DFT results

Task: estimate the DFT-LDA result for ZrTiTeSe2S [P2/m].
Answer: density of states N(E) averaged over approximately E$_{F}$ ± 0.4 eV 0.339 states/eV per atom

Q: What does HSE give for the neutral niobium self-interstitial in ZrNb$_{2}$Al [P4/mmm] (32-atom cell)?
A: The density of states N(E) averaged over approximately E$_{F}$ ± 0.4 eV is 0.606 states/eV per atom.

Q: What does HSE give for a neutral vacancy on the palladium sublattice in BaMg$_{4}$Pd [Pmma] (24-atom cell)?
A: The density of states N(E) averaged over approximately E$_{F}$ ± 0.4 eV is 0.525 states/eV per atom.

Q: What does HSE give for a neutral vacancy on the strontium sublattice in Sr$_{2}$Zn$_{3}$Ga$_{5}$ [P$\bar{4}$m2] (30-atom cell)?
A: The density of states N(E) averaged over approximately E$_{F}$ ± 0.4 eV is 0.314 states/eV per atom.

Task: estimate the HISS result for lead substituting for indium (next to 2 Ir) in BaIrIn$_{4}$ [Pmma] (1 in 16).
Answer: density of states N(E) averaged over approximately E$_{F}$ ± 0.4 eV 0.215 states/eV per atom

Q: What does r²SCAN+SOC give for germanium substituting for silicon (5-fold site) in SrPdSi$_{3}$ [I4mm] (1 in 27)?
A: The density of states N(E) averaged over approximately E$_{F}$ ± 0.4 eV is 0.312 states/eV per atom.

Task: estimate the r²SCAN+SOC result for a neutral Sb vacancy in Ti5TaSb2 [P-4m2] (32-atom cell).
Answer: density of states N(E) averaged over approximately E$_{F}$ ± 0.4 eV 1.132 states/eV per atom

Q: What does GGA-PBEsol give for Hf$_{7}$NbRh$_{2}$Zn$_{2}$ [P4mm] (middle pair)?
A: The density of states N(E) averaged over approximately E$_{F}$ ± 0.4 eV is 0.660 states/eV per atom.

Task: estimate the r²SCAN+SOC result for a neutral Y interstitial in Y4Ag [I4/m] (25-atom cell).
Answer: density of states N(E) averaged over approximately E$_{F}$ ± 0.4 eV 1.244 states/eV per atom

Task: estimate the GGA-PBEsol result for NiFe$_{3}$Co$_{3}$ [Fmm2].
Answer: density of states N(E) averaged over approximately E$_{F}$ ± 0.4 eV 1.041 states/eV per atom, near-E$_{F}$ spin polarization -56.90 % and maximum spin magnetic moment on a single atom 2.581 μ_B

Task: estimate the GGA-PBEsol result for a neutral Ti-on-Cu antisite in Ti4CuAl [P4/mmm] (24-atom cell).
Answer: density of states N(E) averaged over approximately E$_{F}$ ± 0.4 eV 1.087 states/eV per atom

Task: estimate the GGA-PBEsol result for LaPdNiSb$_{2}$ [P4/nmm].
Answer: density of states N(E) averaged over approximately E$_{F}$ ± 0.4 eV 0.430 states/eV per atom